Simulation summary

DFT (PBE) run on tetragonal LaC₂(100) surface, 9.7 Å thin film finished: electronic DOS in a window of about ±0.2 eV centered on the Fermi energy = 0.332 states/eV per atom
PET-OMat-S+D3(BJ) (machine-learned potential) run on Bi2InSbTe3Se3 (space group Cm) finished: ΔEf = -0.29 eV atom⁻¹
HSE06@PBE run on SnSiO₄(100) surface (space group #113), 6.8 Å thin film finished: calculated smallest direct gap = 3.705 eV
DFT (PBEsol) run on Al₃Cu₂ (space group #166) finished: electronic DOS in a window of about ±0.2 eV centered on the Fermi energy = 0.328 states/eV per atom
r2SCAN meta-GGA run on NaTiWO4, sheet (remark: doubtful: the average over energy may be far from the value at the Fermi level itself, and can even change the other way) finished: spin polarization around the Fermi energy = 38.08 %
DFT (PBEsol) run on Si₃Ge₂Sn(100) surface (space group #44), slab thickness 8.0 Å, H-passivated finished: surface formation energy with respect to the bulk and H₂ molecules = 0.246 J m-2
DFT (PBEsol) run on hexagonal Pt₂Si(10-10) surface, 11.2 Å thin film finished: electronic DOS in a window of about ±0.2 eV centered on the Fermi energy = 0.267 states/eV per atom
DFT (PBEsol) run on L10 FeNi (space group P4/mmm), (110) surface, 5.2 Å film finished: electronic DOS in a window of about ±0.2 eV centered on the Fermi energy = 0.980 states/eV per atom, spin polarization around the Fermi energy = -64.07 %, highest spin magnetic moment among all atomic sites = 2.874 Bohr magnetons
DFT (PBE) run on Sn₃N₄ (space group #141), Al replacing Sn (Al(Sn)) (4-fold site), on 1 of 12 sublattice sites finished: lattice parameter a = 6.411 Å, cell length c = 9.095 Å, mean dopant-site bond length (CN = 4) = 1.996 Å, relative variation of the volume per atom = -2.081 %
DFT (PBE) run on BaSrTi2O6 (space group Fm-3m) finished: average high-frequency dielectric constant = 6.562, n∞ (orientational average) = 2.562, Δn (ne − no) = 0.000; vs lab value: Ba0.5Sr0.5TiO3 (alloy, Pm-3m): electronic permittivity 5.48 (298 K, square of refractive index, film deposited at 50% OMR, refractive index squared), refractive index 2.37 (film, at 600 nm, 298 K)
DFT (PBEsol) run on ZrTiC2 (space group Pmmn), (010) surface, 4.8 Å film finished: electronic DOS in a window of about ±0.2 eV centered on the Fermi energy = 0.707 states/eV per atom
rSCAN run on GeC (space group #194), nanosheet, 1-layer-thick film finished: calculated bandgap = 2.32 eV
PET-OMAD-S (machine-learned potential) run on Al₂ScGaIn₂N₆ (space group #8) finished: Voigt–Reuss–Hill shear modulus = 72.29 GPa, polycrystalline Young's modulus (Hill) = 188.8 GPa, highest Γ-point phonon frequency of the simulation cell = 684.7 cm^-1, In₂GaAl₃N₆–In₂GaSc₃N₆ mixing energy (P31m endmembers as reference) = -10.18 meV/atom
DFT (PBEsol) run on Rh₃Hf₃Si₂Ge (space group #143) finished: lattice parameter a = 6.482 Å, cell length c = 3.844 Å
DFT (PBEsol) run on Ga₃InTe₂SeS, nanosheet (remark: doubtful) finished: electron affinity = 4.29 eV
DFT (PBEsol) run on MgHgO2 (space group P3m1), (11-20) surface, 6.7 Å film finished: electron affinity = 4.69 eV
DFT (PBE) run on AlGaP₂ (space group #160) finished: elastic stiffness coefficient c44 = 43.45 GPa
PET-OMat-S (machine-learned potential) run on NaCu3TiSe4 (space group P-43m), K substituting for Na, 1 in 4 finished: substitutional energy = 0.33 eV
r2SCAN meta-GGA run on CdCs₄AsP(11-20) surface (space group #160), 15.5 Å thin film finished: electron affinity = 1.68 eV
DFT-LDA run on AlB₂N₂P (space group #8) (remark: doubtful: it includes the strain energy of another functional's geometry) finished: ΔEf = -0.63 eV atom⁻¹
PBE+D3(BJ) run on W₃TaS₆Te₂ (space group #156), Sb replacing Te (Sb(Te)) (next to 3 Ta), on 1 of 6 sublattice sites finished: lattice parameter a = 3.219 Å, cell length c = 25.41 Å, mean dopant-site bond length (CN = 3) = 3.007 Å, relative variation of the volume per atom = -0.255 %
PBE+D3(BJ) run on SnSSe (space group C2/m), sheet, 2 layers finished: ionization potential (IP) = 6.15 eV
DFT (PBEsol) run on WN₂(11-20) surface (space group #194), 8.7 Å thin film finished: surface formation energy = 3.68 J m-2
DFT (PBEsol) run on PtHfS₄ (space group #10), nanosheet, 2-layer finished: electron affinity = 5.25 eV
PBE+D3(BJ) run on WTe₂ (space group #31), nanosheet, 2-layer finished: electronic DOS in a window of about ±0.2 eV centered on the Fermi energy = 0.192 states/eV per atom
PET-OMat-S (machine-learned potential) run on MnSnSbAsO8 (space group Cm) finished: volume = 14.2 Å3/atom
DFT (PBEsol) run on InSc₅N₆(100) surface (space group #12), 9.5 Å thin film finished: electron affinity = 3.03 eV
DFT (PBE) run on Ni₂Ti₂GeSi (space group #31) finished: lattice parameter a = 3.707 Å, unit-cell edge length b = 6.222 Å, cell length c = 7.096 Å, crystal density = 6.369 g/cm^3, mean NN distance = 2.422 Å, min. internuclear distance = 2.323 Å
DFT (PBE) run on B₄N₂PAs (space group #156) finished: volume = 9.4 Å3/atom
DFT (PBEsol) run on θ-Al2O3 (space group C2/m), Ga substituting for Al (6-fold site), 1 in 12 finished: substitutional energy = 3.02 eV
LAK run on Zr₂YLaO₇ (space group #74) (remark: doubtful: it includes the strain energy of another functional's geometry) finished: La₂Zr₂O₇–Y₂Zr₂O₇ mixing energy (Fd-3m endmembers as reference) = 4.184 meV/atom
DFT-LDA run on orthorhombic NiGe (space group Pnma), (001) surface, 8.5 Å film (remark: doubtful) finished: electronic DOS in a window of about ±0.2 eV centered on the Fermi energy = 0.480 states/eV per atom